Crystal	Symmetry	System	Method	Result
Pd5Cu4La9O18	P4/mmm, no. 123	-	r2SCAN meta-GGA	volume 14.0 Å³ per atom
Hf4Ni4Ga2SbAs	Pm	-	Meep, on r²SCAN	wire-grid extinction ratio at 365 nm 28.7 dB; wire-grid transmittance at 365 nm 65 %
Co3Mn2VGe3	Pnma, no. 62	-	r2SCAN meta-GGA	bulk modulus 151 GPa
SnPt2O6	C2/m, no. 12	-	HSE06 hybrid DFT	calculated least direct gap 1.85 eV; density 8.48 g/cm³; energy above competing phases 36 meV/atom
WTc	P42/mmc	(102) surface	r2SCAN meta-GGA	work function 4.54 eV
WIrO6	R-3, no. 148	-	r²SCAN+U	volume 12.9 Å³ per atom
AlInF4	Pmc2_1, no. 26	-	HSE06 hybrid DFT	calculated least direct gap 3.87 eV
PtRh2Ni2	I4/mmm, no. 139	-	r2SCAN meta-GGA	net magnetic moment 0.00 μB per atom